First-principles data

At the r²SCAN + spin-orbit coupling level, holes in La2ZrS5 [Pnma] shows a maximum power factor divided by relaxation time at 300 K of 4.6 ×10¹⁰ W/(m K² s), a maximum power factor divided by relaxation time at 600 K of 13 ×10¹⁰ W/(m K² s) and a maximum power factor divided by relaxation time at 900 K of 22 ×10¹⁰ W/(m K² s).